| formula | method | remark | Hirshfeld charge on the W in the product [e] |
|---|---|---|---|
| the gas-phase addition WOF4 + HCOOH → W(HCOO)(OH)F4 | ωB97X-D3(BJ) | a species has a lower isomer | 0.94 |